With r2SCAN + spin-orbit coupling, we obtain for PbNb3S6 [P6_3/mcm] (remark: The undoped crystal's own electrons and holes change the coefficient by 10 μV/K or more up to 10²¹ per cm³ at 300 K, up to 10²¹ at 600 K and up to 10²¹ at 900 K, and the second set's often at heavier doping and lower temperature too. Those values hang on the overlap, and on giving electrons and holes the same relaxation time. r2SCAN can close a real gap. HSE06 gives these bands no gap) an intrinsic carrier density at 300 K of 2.7e+21 cm^-3, an intrinsic carrier density at 600 K of 2.8e+21 cm^-3 and an intrinsic carrier density at 900 K of 2.8e+21 cm^-3.
With r2SCAN + spin-orbit coupling, we obtain for holes in Ba4Ti3O10 [I4/mmm] a Seebeck coefficient (1e+18 cm⁻³ doping, 600 K) of 797 uV/K, a Seebeck coefficient (1e+19 cm⁻³ doping, 600 K) of 598 uV/K, a Seebeck coefficient (1e+20 cm⁻³ doping, 600 K) of 402 uV/K and a Seebeck coefficient (1e+21 cm⁻³ doping, 600 K) of 216 uV/K.